[DFT-LDA] WC-type molybdenum mononitride: lowest optical phonon at the zone centre (negative if imaginary) = 515.1 cm⁻¹
[MACE-MPA-0 (machine-learned potential)] intermetallic CdRhPtBi (F-43m): lowest optical phonon at the zone centre (negative if imaginary) = 62.93 cm⁻¹
[optB88-vdW] Ge3PbS2Se2 (Imm2): lowest optical phonon at the zone centre (negative if imaginary) = -130.1 cm⁻¹
[MACE-MPA-0 (machine-learned potential)] GeS, sheet, on the lattice of GeSe (remark: doubtful: it relaxed to a cell whose proportions differ from the given one's by over 8%): lowest optical phonon at the zone centre (negative if imaginary) = 77.52 cm⁻¹
[PET-MAD-S 1.6 (machine-learned potential)] CdBe3F8 (cadmium beryllium fluoride) (C2/m): lowest optical phonon at the zone centre (negative if imaginary) = -372.4 cm⁻¹
[DFT (PBEsol)] MgCdTe2 (magnesium cadmium telluride) (P-4m2): lowest optical phonon at the zone centre (negative if imaginary) = 42.56 cm⁻¹
[r2SCAN meta-GGA] cubic BZO, starting from the R3m structure: lowest optical phonon at the zone centre (negative if imaginary) = 104.6 cm⁻¹, mean electronic relative permittivity = 4.482, long-wavelength refractive index (mean over directions) = 2.117, birefringence (extraordinary less ordinary index) = 0.000; vs measured: electronic permittivity 4
[SevenNet-0+D3(BJ) (machine-learned potential)] Be2ZnCd3O6 (P1): lowest optical phonon at the zone centre (negative if imaginary) = 59.92 cm⁻¹